formula & space group & theory & remark & magnetic moment per atom [μB per atom] \\
\hline
Zr2Sn2SbTe & P4/nmm & r2SCAN+rVV10 & - & 0.00 \\
Tl2PbTiO4 & Pmn21 & HSE & - & 0.00 \\
Nb14C6NTe7Se7 & P321 & r2SCAN+rVV10 & - & 0.00 \\
C51O & R3 & HSEsol & - & 0.00 \\
C15 Co2Nb & - & r²SCAN & - & 1.11 \\
In7AsP6 & R3 & r2SCAN+rVV10 & - & 0.00 \\
In7As5Te3 & R3m & r2SCAN+rVV10 & - & 0.00 \\
BiTeOF7 & P-1 & HSE & - & 0.00 \\
BeIr4B2P & I4/mcm & GGA-PBEsol & - & 0.00 \\
Mo6Ga2KN9 & P-6 & r²SCAN & the magnetic order is undecided & 0.09 \\
BaMgTe2 & Fdd2 & r2SCAN+rVV10 & - & 0.00 \\
BaCsF3 & Pnma & r²SCAN & - & 0.00 \\
Mg2SrTe3 & Pnma & r2SCAN+rVV10 & - & 0.00 \\
ε-tricopper antimonide & - & r²SCAN & - & 0.00 \\
Bi11GdGe12Te36 & P3 & r2SCAN+rVV10 & the magnetic order is undecided & 0.12 \\
Fe2Co2BAs2 & I4/m & r²SCAN & - & 0.00 \\
PdCs2S & Cmcm & r²SCAN & - & 0.00 \\
Ca9In10Ge12O48 & F222 & r²SCAN & - & 0.00 \\
NiCd & Cmcm & r²SCAN & - & 0.00 \\
Cs2Ge2SiO7 & Pmn21 & r2SCAN+rVV10 & - & 0.00 \\
NH4Mo6S12·3NH3 & P1 & r2SCAN+rVV10 & - & 0.00 \\
Nb5Bi2O4 & I4/mmm & r2SCAN+rVV10 & - & 0.00 \\
AlNb3Si2Sb3 & Pmmn & r2SCAN+rVV10 & - & 0.00 \\
GaPdF7 & P21/c & r2SCAN+rVV10 & - & 0.00 \\